DFT results

Ca2 La1 Zn3 (P4/mmm, tetragonal), (101) slab, 10.3 Å film
functional: r2SCAN
work function: 3.03 eV

SnSi2N4 (Pm)
functional: r2SCAN
lattice constant a: 7.895 Å
lattice constant b: 3.065 Å
lattice constant c: 7.986 Å

lanthanum lutetium oxide (LaLuO3) (P3m1, trigonal), (11-20) slab, 3.7 Å film
functional: SCAN
ionization energy: 4.70 eV

Ba3 Ga4 Ru4 (I-43m, cubic)
functional: SG4
Poisson's ratio (Hill average): 0.328

HfZrAs2S2 (Imm2), (100) surface, 7.1 Å film
functional: r2SCAN
work function: 4.22 eV

Si3Ge2Sn (Pm), Pb substituting for Si (site 5 of 6), 1 in 12
functional: r2SCAN
lattice constant a: 7.059 Å
lattice constant b: 4.079 Å
lattice constant c: 9.998 Å
mean distance from the doped site to its 4 nearest neighbours: 2.622 Å
change in volume per atom: 3.237 %

Au4InSnSb2 (I4/mmm)
functional: MACE-MPA-0 (machine-learned potential)
lowest optical phonon at the zone centre (negative if imaginary): 26.03 cm⁻¹

Ni2 S4 V1 (Imma, orthorhombic), platinum on the nickel site (Pt_Ni) (4-fold site), 1 in 8
functional: PBEsol
density of states within about 0.4 eV of the Fermi level: 0.593 states/eV per atom
spin polarisation near the Fermi level: 4.83 %
net spin moment of the cell: 2.19 μB
largest spin moment on one atom: 0.753 μB

Ga4Al3As7 (R3)
functional: r2SCAN
lattice constant a: 10.61 Å
lattice constant c: 9.824 Å

Cd3 Mg1 Se3 Te1 (P3m1, trigonal), (11-20) slab, 6.5 Å film
functional: HISS
ionization energy: 6.41 eV

tavorite-type FeSO4F (C2/c, monoclinic), nitrogen on the oxygen site (NO) (site 1 of 2), 1 in 16
functional: PBEsol+DMFT
remark: not the ground state
largest lasting moment of a d shell in the paramagnet: 4.755 μB
largest instantaneous moment of a d shell: 4.778 μB

Al1 Ga3 In1 Sb5 (Cm, monoclinic)
functional: r2SCANh
remark: doubtful
extinction coefficient at 589 nm: 0.639